According to DFT-PBEsol, a neutral Si monovacancy in Hf<sub>3</sub>C<sub>2</sub>Si (No. 194) (36-atom simulation cell, with respect to the elemental phases) has a formation energy of 2.4 eV.
At the PET-OMat-S (machine-learned potential) level, a neutral Zr monovacancy (site 2 of 5) in Zr<sub>12</sub>AgAl<sub>3</sub> (No. 123) (32-atom simulation cell, with respect to the elemental phases) shows a formation energy of 2.1 eV.
At the vdW-DF3-opt2 level, a neutral N monovacancy (site 6 of 6) in Sc<sub>3</sub>In<sub>2</sub>GaN<sub>6</sub> (No. 38) (24-atom simulation cell, with respect to the elemental phases) (remark: doubtful: it includes the strain energy of another functional's geometry) shows a formation energy of 2.9 eV.
At the DFT-HSE06 level, a neutral Nb-on-Ta antisite in TaNbMo6 (P4/mmm) (32-atom cell, from the pure elements) (remark: doubtful: it includes the strain energy of another functional's geometry) shows a formation energy of 0.1 eV.
According to vdW-DF2, a neutral Ba monovacancy (site 1 of 2) in Ba<sub>3</sub>ScTi<sub>2</sub>O<sub>9</sub> (No. 164) (30-atom simulation cell, with respect to the elemental phases) (remark: doubtful: it includes the strain energy of another functional's geometry) has a formation energy of 9.6 eV.
At the PET-MAD-S 1.6 (machine-learned potential) level, neutral antisite Sc on the Ir sublattice in Sc<sub>3</sub>Ir<sub>3</sub>Ge<sub>2</sub>Si (No. 157) (27-atom simulation cell, with respect to the elemental phases) shows a formation energy of 1.0 eV.
At the DFT-r2SCAN level, a neutral S monovacancy in CuSn<sub>2</sub>SeS<sub>3</sub> (No. 166) (28-atom simulation cell, with respect to the elemental phases) shows a formation energy of 1.4 eV.
According to DFT-HSE06, neutral antisite Al on the P sublattice (next to 4 Al) in GaAl<sub>5</sub>P<sub>2</sub>As<sub>4</sub> (No. 156) (48-atom simulation cell, with respect to the elemental phases) (remark: doubtful: it includes the strain energy of another functional's geometry) has a formation energy of 4.4 eV.
According to DFT-HSE06, a neutral Mg vacancy (3-fold site) in CaMg2Al2N4 (Cm) (27-atom cell, from the pure elements) (remark: doubtful: it includes the strain energy of another functional's geometry) has a formation energy of 5.6 eV.
At the SevenNet-l3i5 (machine-learned potential) level, neutral interstitial Cu in In<sub>4</sub>GaAlN<sub>6</sub> (No. 146) (24-atom simulation cell, with respect to the elemental phases) shows a formation energy of 2.7 eV.
According to MACE-MPA-0 (machine-learned potential), neutral antisite Sn on the Se sublattice (site 2 of 2) in a sheet of Sn<sub>3</sub>S<sub>2</sub>Se<sub>4</sub> (27-atom simulation cell, with respect to the elemental phases) has a formation energy of 1.1 eV.
At the DFT-PBEsol level, a neutral In monovacancy (site 1 of 7) in In<sub>7</sub>P<sub>4</sub>As<sub>3</sub> (No. 8) (42-atom simulation cell, with respect to the elemental phases) (remark: doubtful) shows a formation energy of 3.7 eV.
At the DFT-PBEsol level, a neutral Cu vacancy (site 2 of 4) in Mg3YCu8 (Cm) (36-atom cell, from the pure elements) shows a formation energy of 1.3 eV.
According to DFT-PBEsol, a neutral In-on-As antisite (next to 2 Al and 2 In) in In3AlAs4 (P-4m2) (32-atom cell, from the pure elements) (remark: doubtful) has a formation energy of 2.3 eV.
At the DFT-HSE06 level, neutral interstitial F in BaLa<sub>2</sub>S<sub>4</sub> (No. 63) (28-atom simulation cell, with respect to the elemental phases) (remark: doubtful: it includes the strain energy of another functional's geometry) shows a formation energy of -1.6 eV.
According to r²SCAN+SOC, neutral antisite Rh on the Al sublattice in NbRh<sub>2</sub>Al (No. 123) (32-atom simulation cell, with respect to the elemental phases) has a formation energy of 3.5 eV.
At the DFT-r2SCAN level, a neutral Fe monovacancy (site 2 of 3) in HfTaFe<sub>4</sub> (No. 164) (36-atom simulation cell, with respect to the elemental phases) shows a formation energy of 2.2 eV.
According to optB88-vdW, a neutral Ti vacancy (site 1 of 2) in TaTi2Sn2Se10 (P3m1) (45-atom cell, from the pure elements) (remark: doubtful: it includes the strain energy of another functional's geometry) has a formation energy of 5.0 eV.
According to DFT-HSE06, a neutral Ge monovacancy in Y<sub>2</sub>Zn<sub>6</sub>Ge<sub>3</sub> (No. 157) (33-atom simulation cell, with respect to the elemental phases) (remark: doubtful: it includes the strain energy of another functional's geometry) has a formation energy of 1.5 eV.
According to DFT-PBEsol, a neutral Pt monovacancy (next to 6 Cu and 6 Pt) in Pt<sub>7</sub>Cu<sub>2</sub> (No. 162) (27-atom simulation cell, Pt-rich chemical potentials) has a formation energy of 1.4 eV.
According to MACE-MPA-0 (machine-learned potential), neutral interstitial O in Ti<sub>2</sub>InS (No. 160) (28-atom simulation cell, with respect to the elemental phases) has a formation energy of -3.0 eV.
According to DFT-HSE06, a neutral O interstitial in Sc5Al3N8 (P4mm) (32-atom cell, from the pure elements) (remark: doubtful: it includes the strain energy of another functional's geometry) has a formation energy of 0.0 eV.
At the PET-OMat-S (machine-learned potential) level, a neutral Ir monovacancy in Mg<sub>4</sub>IrRh<sub>3</sub> (No. 166) (32-atom simulation cell, with respect to the elemental phases) shows a formation energy of 0.4 eV.
At the DFT-PBEsol level, a neutral Si monovacancy in TaVSi<sub>2</sub>As<sub>2</sub> (No. 99) (24-atom simulation cell, with respect to the elemental phases) shows a formation energy of 2.2 eV.